Calculated properties

DFT-PBEsol predicts that the Mn-decorated Σ9 [1-10] (221) symmetrical tilt GB in CsCl-type NiAl (Mn on Ni sites) (1.35 solute atoms per nm²) (remark: not checked against measurements; a lower structure may exist) has a ΔE_seg, most stable site, referenced to the like site in bulk NiAl (negative for binding) of -0.38 eV.